amorphous In-Ga-O with In:Ga = 2:1, Ga atom (neighbours O at 1.82, 1.86 and 1.90 Å; H at 1.53 Å; nearest metal In at 3.00 Å; 1.53 Å from the defect) at an O vacancy holding one H (charge -1; as H on metal; the missing O was bonded to 2 In and 2 Ga; nearest metals In at 1.6 Å, In at 2.0 Å, Ga at 2.2 Å, Ga at 3.0 Å and Ga at 3.3 Å) by LAK ΔSCF on r2SCAN geometries (remark: not checked against measurements; a learned potential made the glass; it may ionize in a larger cell; metals trap two of the electrons, and in HSE06 such forms are almost never as stable as charge +1; includes a lasting rearrangement of the glass; without the cell's charged background, about 0.2 eV higher per unit of positive charge) => core-level Ga 2p binding-energy shift (relative to its element's mean in the defect-free film) -0.61 eV
Ta substituting for Si at the coincidence interface of Si-terminated CoSi2(111) with Ta-terminated WC-type TaN(0001), Γ = 1/0.86 atoms/nm², 7:12 interface supercell, twisted by 10.9°, TaN lattice strained -2.2% and -2.2% by DFT-r2SCAN (remark: not checked against measurements; an idealized interface, with no sites tried inside the TaN; the conductor would break within itself first) => free-surface segregation energy from a substitutional site in bulk CoSi2 (negative if bound) (solute on the CoSi2 fracture surface) -0.38 eV
Ge, In-H pair (In_Ge–H_i), at the measured lattice, charge 0, atom: Ge with 1 H at 1.57 Å and 3 Ge at 2.43 Å, 1.6 Å from the defect by HSE06 ΔSCF on r2SCAN geometries (remark: such values missed their lab check; one k-point can split like atoms by about 0.3 eV) => core-level Ge 2p binding-energy shift (relative to the perfect crystal) 0.26 eV
2H-stacked WSe2 (P63/mmc) in which technetium substitutes for 4.17% of the tungsten atoms (impurity density 6.7×10²⁰ cm⁻³), bulk vdW solid, neutral dopant array, undoped-host lattice parameters from r2SCAN+rVV10, site point group mm2, SOC off by TASK on r2SCAN+rVV10 geometries (remark: not checked against measurements; another form is close in energy, and other methods may prefer it) => mean energy of the lowest majority-spin Tc d level in the conduction band (above the valence band edge) 1.49 eV, bottom of the lowest majority-spin Tc d level in the conduction band (above the valence band edge) 1.38 eV, top of the lowest majority-spin Tc d level in the conduction band (above the valence band edge) 1.60 eV, filling of the lowest majority-spin Tc d level in the conduction band 0.0 %, share on Tc of the lowest majority-spin Tc d level in the conduction band 29 %
Co_i in amorphous Ge2As3Se5, net charge +1, mean of the cells by DFT-r2SCAN (remark: a learned potential made the glass) => Bader charge of Co (at the transition state of migration) 0.51 e, net spin moment (at the transition state of migration) 2 μB, distance from Co to its nearest atom (at the transition state of migration) 2.29 Å, strain energy of the glass (at the transition state of migration) 0.56 eV
gaseous Ir(O2CH), name: (formato)iridium by G0W0@ωB97X-D3(BJ)//ωB97X-D3(BJ) (remark: not checked against measurements; a ground state's spin is unsure) => binding energy of occupied level 7 (counted from the highest, with levels of like energy grouped) 10.2 eV, binding energy of occupied level 8 (counted from the highest, with levels of like energy grouped) 11.5 eV, binding energy of occupied level 9 (counted from the highest, with levels of like energy grouped) 11.9 eV, binding energy of occupied level 10 (counted from the highest, with levels of like energy grouped) 12.4 eV, binding energy of occupied level 11 (counted from the highest, with levels of like energy grouped) 12.7 eV, binding energy of occupied level 12 (counted from the highest, with levels of like energy grouped) 15.4 eV
cubic Al2Pt [Fm-3m], Br interstitial migration, Br replacing Pt at rest, the Pt atom kicked out, gas reference HBr and H2 at 1 bar each, dilute, no compounds formed by RPBE + harmonic transition-state theory on rescaled r2SCAN geometries and vibrations (remark: not checked against measurements; the lowest interstitial has a host atom off its site, which may take a high barrier to reach; in the undisturbed crystal it would dissolve less, bind to vacancies much more strongly and perhaps move faster; one saddle of the network is mostly a move of host atoms, with an assumed prefactor; reaching this path from the most stable site may cost more) => log10 of the permeability in atoms/(m s) (100 °C) -39.2, log10 of the permeability in atoms/(m s) (400 °C) -13.7, log10 of the permeability in atoms/(m s) (800 °C) -1.8
orthorhombic antipolar Hf0.5Zr0.5O2 (space group No. 61, Pbca) containing strontium on 3.12% of its cation sites and charge-balancing oxygen vacancies on 1.56% of its O sites, +2% biaxial strain relative to the polar phase's (111) plane, lowest-energy orientation for this phase, one Zr16Hf15SrO63 SQS cell by r2SCAN+rVV10 => mean Bader charge of Sr 1.61 e, mean Bader charge of Hf 2.73 e, mean Bader charge of Zr 2.69 e, mean Bader charge of O -1.36 e